Simulation summary

We ran r2SCAN with the gap of HSE06, with independent particles on B22P3S4 (R-3m, #166) and found that its maximum principal long-wavelength index of refraction is 2.56 and its E0 (Wemple-DiDomenico model) is 7.9 eV.
We ran r2SCAN with the gap of HSE06, with independent particles on SnHfGeO6 (Pna21, #33) (gap: HSE06) and found that its maximum principal long-wavelength index of refraction is 2.01 and its E0 (Wemple-DiDomenico model) is 10.5 eV.
When Sn7TiO16 (Immm, #71) is calculated with r2SCAN with the gap of HSE06, with independent particles, the maximum principal long-wavelength index of refraction is 2.06 and the E0 (Wemple-DiDomenico model) is 8.9 eV.
When AlScO3 perovskite (Pnma, #62) is calculated with r2SCAN with the gap of HSE06, with independent particles, the maximum principal long-wavelength index of refraction is 1.95 and the E0 (Wemple-DiDomenico model) is 10.8 eV.